Computed values

With DFT (PBEsol), we obtain for In3AlP4 [P-43m] a wavenumber of the lowest-lying optical phonon at the Brillouin zone centre (negative if imaginary) of 61.08 cm-1 and a refractive index difference ne − no of 0.000.
Calculations on a freestanding sheet of gallium selenide (+1.5% uniaxial strain along the shortest lattice vector, other dimensions fixed) with DFT-LDA yield a wavenumber of the lowest-lying optical phonon at the Brillouin zone centre (negative if imaginary) of 54.02 cm-1.
Calculations on tetragonal strontium carbide (+3% axial strain in the [110] direction) with DFT (PBEsol) yield a wavenumber of the lowest-lying optical phonon at the Brillouin zone centre (negative if imaginary) of 160.0 cm-1.
With DFT (PBE), we obtain for CPb3 [P-4m2] a wavenumber of the lowest-lying optical phonon at the Brillouin zone centre (negative if imaginary) of 26.39 cm-1.
Calculations on Zn3CdSe4 [Amm2] with SevenNet-l3i5 (machine-learned potential) yield a wavenumber of the lowest-lying optical phonon at the Brillouin zone centre (negative if imaginary) of 22.38 cm-1.
With MACE-MPA-0 (machine-learned potential), we obtain for CoAlY2O6 [P-6m2] (remark: not the ground state) a wavenumber of the lowest-lying optical phonon at the Brillouin zone centre (negative if imaginary) of 79.34 cm-1.
Calculations on Ga2InScO6 [P-3m1] ((10-10) in-plane biaxial strain of -3%, no out-of-plane cell relaxation) with DFT (PBEsol) yield a wavenumber of the lowest-lying optical phonon at the Brillouin zone centre (negative if imaginary) of 96.28 cm-1, an average electronic part of the relative permittivity of 4.371 and a direction-averaged n(0) of 2.091.
With PET-OMat-S (machine-learned potential), we obtain for La2ScAlO6 [P4/mmm] a wavenumber of the lowest-lying optical phonon at the Brillouin zone centre (negative if imaginary) of -107.9 cm-1.